DFT results

Q: What does DFT-r2SCAN give for CuNa2O2Rb in I4/mmm, No. 139?
A: The formation energy is -1.3 eV/atom.

Q: What does TM give for Cd2Pt in Cmcm, No. 63 (remark: doubtful: it includes the strain energy of another functional's geometry)?
A: The formation energy is -0.2 eV/atom.

Task: estimate the MS-PBEl result for Cu3VS2Te2 in Cmm2 (remark: doubtful: it includes the strain energy of another functional's geometry).
Answer: formation energy -0.4 eV/atom

Task: estimate the r2SCAN+SOC result for SnY2Zn6 in P-3m1, No. 164 (remark: doubtful: it includes the strain energy of another functional's geometry).
Answer: formation energy -0.4 eV/atom

Q: What does rSCAN give for MgNb2Rh3 in P4/mmm (remark: doubtful: it includes the strain energy of another functional's geometry)?
A: The formation energy is -0.5 eV/atom.

Q: What does SevenNet-l3i5 (machine-learned potential) give for Lu2O6ScSn3 in C2/m, No. 12?
A: The formation energy is -2.5 eV/atom.

Q: What does DFT-PBEsol give for O12PbSr4Zr3 in Im-3m, No. 229?
A: The formation energy is -2.9 eV/atom.

Task: estimate the mBEEF result for Cu3Ga in Pm-3m, No. 221.
Answer: formation energy -0.1 eV/atom

Q: What does DFT-r2SCAN give for O4Sr2Zr in Pbam, No. 55?
A: The formation energy is -3.4 eV/atom.

Q: What does DFT-r2SCAN give for Al9Mo2W in Fmmm, No. 69?
A: The formation energy is -0.2 eV/atom.

Task: estimate the DFT-PBEsol result for scandium monoselenide in P63/mmc, No. 194.
Answer: formation energy -1.7 eV/atom

Q: What does MACE-MPA-0 (machine-learned potential) give for AgRbS4Sb2 in C2, No. 5?
A: The formation energy is -0.4 eV/atom.

Q: What does PET-MAD-S 1.6 (machine-learned potential) give for ordered In0.75Al0.25Sb0.25P0.25As0.5 in Cm, No. 8?
A: The formation energy is -0.4 eV/atom.

Task: estimate the WC result for Ba2F6Pb in Immm, No. 71.
Answer: formation energy -3.5 eV/atom

Q: What does PET-OMAD-S (machine-learned potential) give for InLiPdTi in F-43m, No. 216?
A: The formation energy is -0.5 eV/atom.

Task: estimate the LDA+SOC result for AlCu5 in P-62m, No. 189 (remark: doubtful: it includes the strain energy of another functional's geometry).
Answer: formation energy -0.1 eV/atom